LAK on r2SCAN geometries predicts that an O atom (bonded to 3 Ga; 1.59 Å from the defect) at interstitial H (charge -1; as a hydroxyl; nearest metals Ga at 2.5 Å, Ga at 2.5 Å, Ga at 2.8 Å, Ga at 3.0 Å and Ga at 3.0 Å) in Ga2O3 with an amorphous structure (remark: such values missed their lab check; a learned potential made the glass; metals trap two of the electrons, and in HSE06 such forms are almost never as stable as charge +1; includes a lasting rearrangement of the glass) has a quadrupole coupling C_Q of ¹⁷O of 2.14 MHz. HSE06 on r2SCAN geometries predicts that an O atom (bonded to 4 Zn; 3.48 Å from the defect) at an O vacancy (charge +2; the missing O was bonded to 1 Ga and 2 Zn; nearest metals Zn at 1.9 Å, Zn at 2.1 Å, Ga at 2.6 Å, Ga at 3.1 Å and Zn at 3.2 Å) in amorphous In-Ga-Zn oxide (In:Ga:Zn = 1:1:2) (remark: such values missed their lab check; a learned potential made the glass) has a quadrupole coupling C_Q of ¹⁷O of -1.76 MHz. DFT-r2SCAN predicts that an O atom (bonded to 1 In, 1 Ga and 1 Zn; 3.55 Å from the defect) at an O vacancy (charge +2; the missing O was bonded to 2 Ga and 1 Zn; nearest metals Ga at 1.9 Å, Zn at 1.9 Å, Ga at 2.0 Å, Zn at 3.2 Å and Zn at 3.3 Å) in a-InGaZnO4 (cooling rate 3 K/ps) (remark: such values missed their lab check; a learned potential made the glass) has a quadrupole coupling C_Q of ¹⁷O of 4.87 MHz and a field-gradient asymmetry η of 0.56. HSE06 on r2SCAN geometries gives an O atom (bonded to 1 In, 1 Ga and 1 Zn at 1.81 to 2.12 Å) in amorphous In-Ga-Zn oxide (In:Ga:Zn = 5:1:3) (defect-free, quenched sample 3) (remark: such values missed their lab check; a learned potential made the glass) a quadrupole coupling C_Q of ¹⁷O of 5.54 MHz.